Relaxed structures from a DFT study of Zn on Hf's site near the interface of amorphous HfO2 on amorphous In3GaZn2O8

They can include metastable forms and reference structures, such as a clean host or a free molecule. Learned potentials proposed many of the starting structures, and made any amorphous part.

A periodic cell (Ga10Hf39In30O160Zn21, charge +1, net moment 1 μB), relaxed in r2SCAN:
260
Lattice="11 0 0 0 11 0 0 0 26.6804" pbc="T T T"
O 7.856 1.221 0.184
In 1.703 9.274 0.247
O 6.083 8.496 0.341
O 4.423 5.8 0.389
O 4.936 0.237 0.542
Ga 0.839 4.125 0.717
O 3.439 8.275 0.709
O 10.42 5.453 0.857
In 9.694 1.833 1.016
Zn 4.884 2.108 1.085
O 0.305 7.816 1.148
O 7.045 5.31 1.447
Zn 6.837 7.304 1.683
In 9.799 9.338 1.8
Zn 7.138 0.655 1.947
O 0.548 2.686 1.942
In 4.789 9.519 1.884
O 0.791 10.246 1.924
O 1.902 5.105 1.951
In 3.634 6.527 2.134
O 8.675 7.559 2.241
In 1.808 1.019 2.284
O 9.089 0.227 2.409
O 3.479 2.241 2.434
In 8.893 5.234 2.378
Ga 0.705 6.484 2.424
Zn 5.96 4.22 2.588
O 6.202 2.331 2.687
O 9.084 3.135 2.788
O 5.279 7.659 2.894
O 3.2 10.469 2.995
O 2.084 7.37 3.282
O 5.977 10.673 3.252
Zn 3.002 3.864 3.358
O 4.552 5.065 3.514
Zn 4.463 0.958 3.738
O 10.522 5.824 3.661
In 1.614 9.277 3.782
O 10.388 9.125 3.938
Zn 7.686 2.427 4.017
In 10.956 3.47 4.027
O 0.66 1.275 4.22
O 7.835 5.571 4.239
In 9.896 0.116 4.506
In 9.147 7.427 4.527
O 1.832 3.942 4.84
In 5.68 6.617 4.763
O 7.977 0.703 4.956
O 7.213 8.081 4.965
In 6.641 9.976 5.243
O 3.527 1.32 5.367
O 7.032 3.09 5.731
O 9.757 3.654 5.667
O 3.759 6.921 5.715
O 1.854 9.341 5.822
Ga 8.049 4.659 5.882
In 1.557 1.155 6.207
O 4.737 9.726 6.216
In 2.579 5.261 6.29
O 6.269 5.499 6.394
O 10.652 0.068 6.486
O 9.858 7.904 6.46
Ga 3.354 8.495 6.571
Ga 4.26 0.422 6.824
Zn 5.47 3.586 6.907
Zn 0.239 9.164 6.935
In 7.609 1.422 7.018
O 7.417 10.35 7.175
O 5.536 1.572 7.407
O 3.79 4.211 7.543
O 8.776 5.305 7.477
O 0.973 5.553 7.503
In 10.556 3.983 7.685
O 2.747 0.315 7.84
O 0.862 2.266 7.892
Ga 9.128 7.062 7.89
O 9.085 2.327 8.099
Zn 6.373 6.054 8.202
O 2.885 8.098 8.306
In 10.336 0.588 8.554
O 7.531 7.566 8.734
O 6.319 4.072 8.817
O 0.488 9.756 8.817
Zn 1.449 6.746 8.998
In 7.012 9.671 9.075
Zn 2.126 1.978 9.345
O 10.379 7.043 9.258
Zn 5.387 1.295 9.413
In 2.629 9.824 9.499
In 4.311 4.463 9.596
O 4.948 10.367 9.583
O 7.267 1.193 9.667
O 9.047 10.034 9.707
In 8.01 3.367 9.759
O 10.046 4.248 9.803
O 5.278 6.428 9.832
O 3.978 2.441 9.89
O 2.644 5.665 10.241
Ga 10.496 8.804 10.24
O 10.426 1.205 10.513
O 2.292 0.471 10.71
O 1.303 8.021 10.696
Ga 9.8 5.92 10.77
In 7.016 7.073 10.999
In 3.765 7.217 11.085
In 8.514 0.561 11.225
O 1.65 2.976 11.184
O 8.006 5.263 11.163
O 6.637 9.102 11.157
O 9.161 7.669 11.336
In 10.601 3.038 11.588
O 3.518 9.167 11.6
Ga 5.136 10.131 11.559
Zn 0.758 0.391 11.842
O 8.485 2.688 11.761
In 3.554 1.924 11.93
O 4.06 4.085 12.079
In 2.028 4.803 12.111
O 10.803 9.701 12.074
O 5.428 0.895 12.219
O 10.864 5.249 12.178
O 5.395 6.771 12.532
In 1.348 8.356 12.779
Zn 8.06 4.217 12.898
O 8.073 10.713 13.033
In 9.139 8.805 13.108
O 10.821 1.522 13.152
O 2.585 6.601 13.198
Ga 4.99 5.109 13.256
O 2.602 0.997 13.565
O 5.203 9.858 13.657
O 6.408 4.109 13.796
O 10.717 7.513 13.88
O 1.229 3.936 13.962
Zn 5.874 8.055 13.962
O 7.729 7.732 14.102
Hf 6.365 0.418 14.208
Zn 3.378 10.366 14.329
O 9.194 4.616 14.419
Hf 10.979 5.599 14.38
Zn 9.771 0.73 14.649
Hf 1.183 2.039 14.694
O 2.235 8.775 14.687
O 4.32 5.29 14.996
O 5.209 1.934 15.086
Hf 3.146 6.988 15.336
O 8.092 0.409 15.404
O 0.473 10.956 15.383
Zn 8.291 6.696 15.566
O 10.425 2.435 15.668
O 4.909 7.964 15.651
Hf 5.828 3.897 15.765
O 1.495 5.922 15.841
O 5.839 10.749 16.146
O 2.466 2.388 16.233
O 10.014 5.951 16.272
O 3.1 10.734 16.284
O 7.5 2.797 16.378
Hf 9.257 3.875 16.437
O 6.963 5.434 16.409
Hf 1.355 9.752 16.662
Hf 4.352 1.194 16.832
O 7.683 7.892 17.087
Hf 5.852 8.913 17.167
Hf 7.832 0.913 17.316
O 2.53 7.831 17.306
O 4.684 3.405 17.357
O 10.816 8.284 17.387
O 0.144 4.107 17.612
Hf 0.658 6.413 17.657
O 9.53 10.672 17.694
Hf 2.027 3.301 17.928
O 8.636 4.646 18.244
O 5.974 1.272 18.299
O 9.258 2.067 18.285
Hf 7.089 6.019 18.379
O 5.325 7.385 18.406
Hf 9.07 8.799 18.359
O 7.254 10.021 18.432
O 4.531 9.906 18.48
O 1.302 10.674 18.485
O 3.381 1.864 18.676
O 2.191 5.174 18.718
O 0.9 2.135 19.16
Hf 10.502 0.554 19.265
Hf 3.598 8.15 19.307
Hf 5.259 2.994 19.426
Hf 10.071 3.678 19.448
O 5.973 4.832 19.405
O 10.691 5.879 19.533
O 8.334 7.198 19.569
O 1.499 7.716 19.749
Hf 5.941 10.722 19.946
O 10.05 9.438 20.043
Hf 2.539 0.646 20.094
O 6.834 2.406 20.52
Hf 1.56 5.776 20.634
O 3.643 6.567 20.593
O 4.559 1.008 20.724
O 2.791 9.691 20.706
O 9.825 1.956 20.759
O 8.741 4.505 20.765
O 5.204 9.062 20.852
O 0.67 0.171 21.027
O 4.254 3.62 21.1
O 0.517 3.991 21.058
O 7.581 10.721 21.088
Hf 9.347 6.354 21.165
Hf 0.784 9.063 21.227
O 2.342 1.877 21.747
O 0.17 6.986 21.919
Hf 7.619 3.341 22
Hf 0.362 2.124 22.093
Hf 4.45 5.439 22.102
O 8.114 7.633 22.248
O 6.469 5.02 22.404
O 2.342 5.604 22.528
Hf 8.246 9.639 22.484
Hf 4.19 2.129 22.648
Hf 4.162 9.083 22.589
O 2.128 8.547 22.824
O 10.271 9.423 22.816
O 4.258 0.044 23.139
O 8.924 5.313 23.098
O 4.888 7.193 23.152
O 6.283 2.217 23.327
O 9.011 2.512 23.349
O 6.344 9.351 23.377
O 4.135 4.053 23.614
Hf 7.245 6.428 23.724
O 0.58 0.668 23.767
O 0.542 3.234 23.816
Hf 1.504 6.882 23.793
O 8.552 10.861 24.205
O 6.758 8.446 24.444
O 3.229 1.847 24.546
Hf 9.834 4.145 24.502
Hf 10.451 10.264 24.7
Hf 7.567 1.682 24.805
O 0.03 5.899 24.851
O 3.914 9.149 24.852
O 5.822 5.799 25.085
O 2.966 6.394 25.07
Hf 4.096 0.108 25.232
O 0.559 8.505 25.234
O 6.159 0.144 25.279
Hf 1.224 1.867 25.299
O 8.09 3.573 25.427
O 8.418 6.452 25.45
Hf 3.888 4.416 25.561
Hf 4.683 7.445 25.683
Zn 7.357 9.64 25.988
O 10.781 0.585 26.23
O 10.654 3.142 26.206
Hf 10.115 7.095 26.204
O 2.334 0.224 26.347
O 5.321 3.22 26.319
O 2.212 3.561 26.273
Zn 6.797 4.639 26.348
O 9.25 9.119 26.346

A periodic cell (Ga10Hf39In30O160Zn21), relaxed in r2SCAN:
260
Lattice="11 0 0 0 11 0 0 0 26.6804" pbc="T T T"
O 7.868 1.286 0.131
O 6.043 8.471 0.228
In 1.693 9.31 0.265
O 4.379 5.817 0.382
O 5.016 0.233 0.682
Ga 0.795 4.122 0.737
O 3.402 8.278 0.73
O 10.41 5.455 0.891
In 9.665 1.831 1.022
Zn 4.846 2.114 1.113
O 0.294 7.819 1.173
O 7.033 5.308 1.409
Zn 6.814 7.3 1.576
Zn 7.008 0.641 1.805
In 9.742 9.347 1.782
O 0.533 2.662 1.934
In 4.767 9.524 1.899
O 0.729 10.248 1.931
O 1.878 5.103 1.97
In 1.842 0.994 2.104
In 3.602 6.541 2.143
O 8.635 7.558 2.212
O 9.001 0.223 2.384
In 8.861 5.23 2.386
Ga 0.68 6.485 2.447
O 3.459 2.242 2.477
Zn 5.92 4.228 2.524
O 6.21 2.354 2.649
O 9.082 3.138 2.807
O 5.288 7.655 2.853
O 3.146 10.455 2.995
O 2.058 7.375 3.311
O 5.932 10.684 3.309
Zn 2.974 3.867 3.366
O 4.535 5.072 3.498
O 10.482 5.844 3.677
Zn 4.39 0.915 3.756
In 1.56 9.293 3.774
O 10.34 9.13 3.934
Zn 7.639 2.39 3.984
In 10.944 3.428 4.025
O 0.636 1.27 4.213
O 7.805 5.576 4.241
In 9.873 0.131 4.471
In 9.118 7.432 4.518
In 5.682 6.606 4.739
O 1.804 3.955 4.847
O 7.969 0.704 4.969
O 7.193 8.08 4.99
In 6.619 9.981 5.241
O 3.5 1.324 5.398
O 7.019 3.084 5.72
O 9.752 3.663 5.673
O 3.757 6.922 5.707
O 1.832 9.35 5.821
Ga 8.04 4.648 5.873
In 1.527 1.127 6.192
O 4.718 9.729 6.237
In 2.571 5.266 6.284
O 6.254 5.495 6.392
O 10.617 0.058 6.482
O 9.844 7.889 6.459
Ga 3.335 8.495 6.556
Ga 4.242 0.425 6.842
Zn 5.462 3.586 6.896
Zn 0.211 9.163 6.925
In 7.602 1.423 7.004
O 7.395 10.351 7.181
O 5.527 1.573 7.414
O 3.783 4.212 7.539
O 8.756 5.293 7.483
O 0.97 5.543 7.512
In 10.549 3.975 7.679
O 2.729 0.314 7.86
O 0.846 2.25 7.889
Ga 9.121 7.048 7.89
O 9.07 2.322 8.104
Zn 6.369 6.049 8.197
O 2.874 8.092 8.296
In 10.323 0.584 8.548
O 7.528 7.558 8.743
O 6.311 4.068 8.823
O 0.474 9.749 8.814
Zn 1.449 6.743 8.995
In 7.004 9.663 9.075
Zn 2.129 1.951 9.326
O 10.377 7.034 9.258
Zn 5.384 1.29 9.414
In 2.617 9.809 9.499
In 4.305 4.459 9.588
O 4.939 10.363 9.594
O 7.259 1.194 9.687
O 9.037 10.028 9.713
In 8.004 3.36 9.761
O 10.043 4.239 9.804
O 5.276 6.424 9.838
O 3.971 2.436 9.889
O 2.643 5.661 10.244
Ga 10.491 8.797 10.235
O 10.421 1.196 10.513
O 2.292 0.458 10.715
O 1.308 8.024 10.691
Ga 9.8 5.911 10.769
In 7.016 7.066 11.005
In 3.767 7.208 11.097
In 8.511 0.554 11.23
O 1.649 2.966 11.186
O 8.006 5.257 11.167
O 6.631 9.093 11.159
O 9.164 7.662 11.334
In 10.601 3.027 11.588
O 3.519 9.157 11.62
Ga 5.134 10.125 11.566
Zn 0.753 0.384 11.838
O 8.488 2.682 11.768
In 3.55 1.916 11.926
O 4.059 4.077 12.083
In 2.028 4.794 12.109
O 10.805 9.692 12.074
O 5.425 0.886 12.228
O 10.866 5.242 12.178
O 5.395 6.765 12.542
In 1.358 8.355 12.779
Zn 8.065 4.214 12.903
O 8.069 10.698 13.034
In 9.143 8.797 13.106
O 10.828 1.508 13.157
O 2.586 6.594 13.196
Ga 4.99 5.101 13.26
O 2.614 0.989 13.57
O 5.217 9.851 13.677
O 6.408 4.096 13.793
O 10.726 7.509 13.88
O 1.238 3.93 13.963
Zn 5.883 8.044 13.981
O 7.736 7.691 14.065
Hf 6.373 0.415 14.217
Zn 3.391 10.366 14.343
O 9.206 4.604 14.418
Hf 10.989 5.594 14.382
Zn 9.792 0.717 14.677
Hf 1.196 2.032 14.693
O 2.251 8.771 14.686
O 4.329 5.29 15.002
O 5.212 1.928 15.092
Hf 3.158 6.991 15.347
O 8.1 0.407 15.403
O 0.503 10.951 15.394
Zn 8.301 6.689 15.553
O 10.44 2.425 15.665
O 4.92 7.967 15.67
Hf 5.833 3.887 15.767
O 1.508 5.915 15.84
O 2.481 2.373 16.233
O 5.861 10.763 16.176
O 10.021 5.945 16.269
O 3.138 10.716 16.304
O 7.502 2.788 16.373
Hf 9.268 3.859 16.439
O 6.976 5.429 16.39
Hf 1.383 9.742 16.677
Hf 4.367 1.202 16.855
O 7.67 7.918 17.039
Hf 5.849 8.93 17.199
Hf 7.823 0.904 17.325
O 2.547 7.827 17.306
O 4.691 3.398 17.358
O 10.837 8.279 17.363
O 0.16 4.101 17.604
Hf 0.674 6.408 17.659
O 9.524 10.676 17.674
Hf 2.041 3.303 17.921
O 8.646 4.632 18.235
O 5.977 1.269 18.333
O 9.268 2.067 18.257
Hf 9.076 8.792 18.319
Hf 7.103 6.011 18.355
O 5.337 7.391 18.431
O 7.248 10.012 18.456
O 1.329 10.665 18.491
O 4.546 9.918 18.56
O 3.388 1.878 18.688
O 2.217 5.171 18.722
O 0.921 2.126 19.142
Hf 10.517 0.546 19.251
Hf 10.074 3.662 19.448
O 6.004 4.814 19.373
Hf 3.625 8.145 19.358
Hf 5.265 2.993 19.459
O 10.722 5.862 19.515
O 8.388 7.174 19.477
O 1.529 7.712 19.756
O 10.102 9.43 19.971
Hf 5.942 10.711 20.032
Hf 2.536 0.674 20.116
O 6.853 2.413 20.532
Hf 1.573 5.763 20.642
O 3.665 6.569 20.637
O 4.536 1.034 20.735
O 9.858 1.937 20.71
O 8.744 4.491 20.763
O 2.778 9.698 20.751
O 5.181 9.057 20.936
O 7.869 10.572 20.909
O 0.662 0.168 21.038
O 0.518 3.985 21.062
Hf 9.356 6.337 21.134
O 4.311 3.675 21.159
Hf 0.749 9.061 21.209
O 2.329 1.905 21.761
O 0.171 6.983 21.894
Hf 7.541 3.425 22.03
O 6.892 10.991 21.988
Hf 0.33 2.127 22.112
O 8.076 7.604 22.052
Hf 4.452 5.5 22.201
O 6.461 5.159 22.42
O 2.32 5.633 22.546
Hf 3.994 9.162 22.612
Hf 4.192 2.155 22.687
Hf 8.224 9.505 22.666
O 10.238 9.358 22.842
O 2.035 8.597 22.861
O 8.953 5.399 23.095
O 4.268 0.063 23.17
O 9.029 2.59 23.242
O 4.808 7.351 23.249
O 6.235 2.35 23.329
O 4.092 4.092 23.656
O 0.631 0.654 23.78
O 0.54 3.232 23.835
Hf 7.316 6.557 23.775
Hf 1.444 6.889 23.804
O 7.214 8.575 24.168
O 8.685 10.95 24.203
Hf 9.796 4.158 24.494
O 3.269 1.854 24.61
Hf 10.491 10.272 24.723
Hf 7.554 1.621 24.756
O 0.017 5.907 24.872
O 3.879 9.232 24.903
O 6.218 0.15 25.085
O 5.833 5.894 25.071
O 2.896 6.39 25.083
Hf 4.231 0.157 25.33
Hf 1.234 1.881 25.311
O 8.05 3.569 25.343
O 0.581 8.501 25.265
O 8.445 6.354 25.512
Hf 3.845 4.412 25.606
Hf 4.59 7.448 25.667
Zn 7.289 9.604 25.838
O 10.624 3.143 26.203
Hf 10.112 7.103 26.241
O 10.839 0.573 26.253
O 2.182 3.56 26.309
Zn 6.805 4.654 26.286
O 9.242 9.109 26.331
O 5.285 3.264 26.375
O 2.399 0.32 26.523

A periodic cell (Ga10Hf39In30O160Zn21), relaxed in r2SCAN:
260
Lattice="11 0 0 0 11 0 0 0 26.6804" pbc="T T T"
O 7.871 1.198 0.149
O 6.049 8.476 0.182
In 1.725 9.302 0.253
O 4.362 5.79 0.383
O 4.974 0.208 0.676
O 3.425 8.251 0.749
Ga 0.845 4.102 0.774
In 9.662 1.845 1.001
O 10.571 5.473 1.02
Zn 4.892 2.087 1.105
O 0.379 7.853 1.161
O 7.008 5.234 1.462
Zn 6.829 7.232 1.458
O 8.76 7.455 1.663
Zn 7.049 0.602 1.831
In 9.76 9.385 1.769
O 0.56 2.627 1.939
In 4.802 9.499 1.893
O 0.75 10.256 1.945
In 1.9 0.979 2.04
O 1.948 5.053 2.043
In 3.636 6.502 2.178
O 9.043 0.244 2.421
In 8.888 5.264 2.368
Ga 0.713 6.463 2.43
O 3.495 2.236 2.47
Zn 5.927 4.173 2.599
O 6.223 2.301 2.684
O 9.106 3.166 2.797
O 5.36 7.615 2.809
O 3.183 10.44 2.986
O 2.084 7.36 3.314
O 5.974 10.65 3.297
Zn 2.997 3.832 3.402
O 4.561 5.053 3.56
Zn 4.431 0.907 3.735
O 10.493 5.925 3.704
In 1.585 9.285 3.748
O 10.313 9.086 3.902
Zn 7.693 2.386 3.982
In 10.969 3.385 4.014
O 0.654 1.262 4.232
O 7.866 5.617 4.244
In 9.91 0.104 4.492
In 5.758 6.62 4.715
In 9.239 7.391 4.673
O 1.818 3.909 4.889
O 7.296 8.113 4.867
O 8.008 0.711 4.982
In 6.668 9.982 5.236
O 3.544 1.328 5.379
O 7.049 3.101 5.711
O 9.785 3.674 5.663
O 3.821 6.928 5.697
O 1.861 9.32 5.794
Ga 8.08 4.655 5.869
In 1.567 1.186 6.184
O 4.76 9.729 6.224
In 2.608 5.282 6.264
O 6.315 5.53 6.388
O 10.668 0.062 6.497
Ga 3.373 8.496 6.538
O 9.893 7.953 6.559
Ga 4.274 0.428 6.824
Zn 5.497 3.603 6.886
In 7.625 1.428 7.007
Zn 0.308 9.193 6.975
O 7.421 10.35 7.181
O 5.552 1.583 7.407
O 3.825 4.241 7.528
O 8.816 5.326 7.461
O 1.007 5.565 7.497
In 10.584 3.996 7.676
O 2.757 0.322 7.838
O 0.874 2.273 7.896
Ga 9.147 7.065 7.947
O 9.095 2.338 8.097
Zn 6.371 6.069 8.199
O 2.886 8.111 8.28
In 10.351 0.598 8.55
O 6.338 4.085 8.814
O 7.54 7.565 8.76
O 0.519 9.774 8.855
Zn 1.477 6.751 8.993
In 7.03 9.681 9.083
Zn 2.145 1.969 9.338
O 10.414 7.039 9.292
Zn 5.403 1.305 9.407
In 2.664 9.83 9.497
In 4.323 4.471 9.585
O 4.964 10.377 9.589
O 7.281 1.192 9.675
O 9.066 10.033 9.712
In 8.025 3.369 9.756
O 10.056 4.254 9.804
O 5.282 6.438 9.841
O 3.992 2.45 9.89
O 2.655 5.66 10.243
Ga 10.522 8.811 10.255
O 10.44 1.206 10.513
O 2.315 0.475 10.713
O 1.341 8.02 10.711
Ga 9.809 5.92 10.788
In 7.02 7.077 11.017
In 3.762 7.217 11.105
In 8.532 0.562 11.231
O 1.659 2.975 11.187
O 8.013 5.267 11.172
O 6.654 9.111 11.164
O 9.171 7.672 11.343
In 10.611 3.036 11.592
O 3.545 9.174 11.606
Ga 5.155 10.138 11.566
Zn 0.777 0.392 11.843
O 8.495 2.69 11.759
In 3.564 1.926 11.932
O 4.064 4.085 12.087
In 2.034 4.8 12.116
O 10.818 9.7 12.078
O 5.438 0.897 12.229
O 10.873 5.246 12.187
O 5.398 6.776 12.546
In 1.351 8.351 12.794
Zn 8.056 4.212 12.903
O 8.085 10.715 13.039
In 9.142 8.809 13.112
O 10.823 1.512 13.15
O 2.596 6.599 13.198
Ga 4.991 5.112 13.264
O 2.601 0.992 13.56
O 5.216 9.863 13.684
O 6.399 4.091 13.792
O 10.716 7.508 13.885
O 1.232 3.932 13.966
Zn 5.876 8.054 13.99
O 7.73 7.706 14.07
Hf 6.367 0.426 14.227
Zn 3.381 10.372 14.341
O 9.196 4.601 14.417
Hf 10.975 5.59 14.389
Zn 9.775 0.721 14.665
Hf 1.182 2.031 14.697
O 2.244 8.772 14.687
O 4.32 5.296 15.003
O 5.19 1.924 15.091
O 8.088 0.407 15.407
Hf 3.143 6.991 15.352
O 0.48 10.949 15.387
Zn 8.29 6.707 15.563
O 10.422 2.429 15.656
O 4.902 7.975 15.673
Hf 5.818 3.883 15.766
O 1.49 5.922 15.844
O 2.455 2.375 16.24
O 5.858 10.771 16.19
O 9.998 5.947 16.273
O 3.111 10.725 16.293
O 7.482 2.784 16.369
Hf 9.246 3.858 16.442
O 6.964 5.432 16.379
Hf 1.359 9.748 16.681
Hf 4.345 1.2 16.864
O 7.648 7.93 17.049
Hf 5.823 8.932 17.205
Hf 7.803 0.901 17.328
O 4.666 3.39 17.346
O 2.52 7.836 17.31
O 10.808 8.286 17.382
O 0.134 4.101 17.602
Hf 0.643 6.411 17.664
O 9.499 10.674 17.677
Hf 2.019 3.307 17.929
O 9.25 2.07 18.245
O 8.61 4.621 18.239
O 5.961 1.275 18.338
Hf 7.075 6.016 18.345
Hf 9.049 8.796 18.346
O 5.306 7.399 18.435
O 4.497 9.91 18.52
O 7.233 10.016 18.504
O 1.298 10.665 18.492
O 3.369 1.873 18.695
O 2.176 5.181 18.721
O 0.901 2.132 19.144
Hf 10.493 0.553 19.249
O 5.94 4.838 19.338
Hf 3.575 8.163 19.341
Hf 10.044 3.66 19.447
Hf 5.248 3.004 19.451
O 10.684 5.861 19.515
O 8.379 7.153 19.464
O 1.47 7.729 19.754
O 10.007 9.468 20.032
Hf 5.91 10.713 20.022
Hf 2.505 0.687 20.133
O 6.827 2.489 20.537
Hf 1.518 5.777 20.645
O 3.594 6.578 20.619
O 9.826 1.93 20.701
O 4.528 1.032 20.756
O 8.737 4.492 20.776
O 2.746 9.711 20.75
O 5.131 9.061 20.927
O 0.635 0.178 21.032
O 4.223 3.653 21.119
O 0.483 3.986 21.063
Hf 9.325 6.335 21.144
Hf 0.723 9.08 21.226
O 7.427 10.725 21.272
O 2.295 1.898 21.783
O 0.127 6.97 21.91
O 8.06 7.662 21.963
Hf 0.274 2.149 22.133
Hf 7.525 3.462 22.056
Hf 4.354 5.444 22.133
O 6.361 5.169 22.301
O 2.264 5.622 22.551
Hf 3.988 9.134 22.609
Hf 8.259 9.58 22.561
Hf 4.168 2.125 22.682
O 2.033 8.562 22.843
O 10.278 9.374 22.836
O 8.751 5.412 23.149
O 4.257 0.03 23.16
O 9.05 2.63 23.218
O 4.881 7.295 23.177
O 6.239 2.293 23.287
Hf 7.045 6.712 23.546
O 4.094 4.065 23.642
O 0.61 0.685 23.767
Hf 1.388 6.885 23.831
O 0.516 3.277 23.851
O 7.04 8.762 23.964
O 8.676 10.974 24.128
Hf 9.723 4.195 24.526
O 3.255 1.83 24.599
Hf 10.48 10.279 24.725
Hf 7.535 1.578 24.751
O 10.947 5.966 24.905
O 3.866 9.19 24.895
O 6.182 0.154 25.096
O 5.877 5.92 25.096
O 2.898 6.375 25.053
O 8.322 7.04 25.233
Hf 4.205 0.13 25.327
Hf 1.203 1.921 25.283
O 0.592 8.532 25.268
O 8.029 3.439 25.383
Hf 3.842 4.395 25.59
Hf 4.57 7.425 25.712
Zn 7.296 9.579 25.76
O 8.598 5.751 25.888
O 10.836 0.629 26.229
O 10.612 3.203 26.233
O 2.199 3.546 26.317
Zn 6.783 4.591 26.298
O 9.287 9.258 26.314
O 5.272 3.239 26.354
Hf 10.076 7.164 26.368
O 2.389 0.31 26.526
